Calculated properties

LaSc4Au5 [P4/mmm]
functional: r2SCAN meta-GGA
shortest Sc–Au bond length: 2.86 Å
shortest La–Au bond length: 3.30 Å

SrPt3P [P4mm]
functional: r2SCAN meta-GGA
shortest Pt–P bond length: 2.25 Å
shortest Sr–Pt bond length: 3.02 Å

KZnMnCl5 [C2/c]
functional: r2SCAN+U+rVV10
shortest Zn–Cl bond length: 2.26 Å
shortest Mn–Cl bond length: 2.43 Å
shortest K–Cl bond length: 3.06 Å

β-ZrPt
functional: r2SCAN meta-GGA
shortest Zr–Pt bond length: 2.89 Å

C5H6N2O3 [P21/c]
functional: r2SCAN+rVV10
shortest H–O bond length: 0.98 Å
shortest H–N bond length: 1.05 Å
shortest C–H bond length: 1.08 Å
shortest C–O bond length: 1.21 Å
shortest C–N bond length: 1.32 Å
NN N–N separation: 1.32 Å

Th2Co7 [R-3m]
functional: r2SCAN meta-GGA
NN Co–Co separation: 2.41 Å
shortest Th–Co bond length: 2.84 Å

MgNi5 [Cmmm]
functional: r2SCAN meta-GGA
NN Ni–Ni separation: 2.43 Å
shortest Mg–Ni bond length: 2.52 Å

Zr2Pd2Sn [P4/mbm]
functional: r2SCAN meta-GGA
NN Pd–Pd separation: 2.71 Å
shortest Zr–Pd bond length: 2.74 Å
shortest Pd–Sn bond length: 2.93 Å